[LC-ωPBE-D3(BJ)/SMD//B3LYP-D4 with no outer waters] aqueous complexation reaction [In(H2O)6]³⁺ + C9H6NO⁻ = [In(C9H6NO)(H2O)4]²⁺ + 2 H2O, ligand, in any protonation state: 8-hydroxyquinolinate (remark: the same calculation in ωB97M-V/SMD missed its lab check; the method's mean absolute error on like measurements is 8.8 log units; a structure keeps a stray imaginary mode): binding constant expressed as log10 K at 25 °C = 25.5
[PW6B95-D3(BJ)//ωB97X-D3(BJ)] exchange reaction ReF6(g) + Si2H6(g) → ReHF5(g) + SiH3SiH2F(g) (remark: not checked against measurements; strong spin-orbit coupling is left out): molar reaction enthalpy ΔrH at T = 298 K = -30.3 kJ/mol